{"compound": "antiperovskite Mn3SnN", "space_group": "Pm-3m", "system": "dilute Ni solute", "method": "DFT (r2SCAN)", "remark": "it replaces Mn", "heat of solution at saturation [eV]": 0.88, "change of volume [Å³ per solute atom]": -4.7, "solute moment [μB]": 0.3}
{"compound": "hexagonal pentavanadium trisilicide", "system": "Ga at infinite dilution", "method": "DFT (r2SCAN)", "remark": "it replaces Si", "heat of solution at saturation [eV]": 0.38, "change of volume [Å³ per solute atom]": 2.6}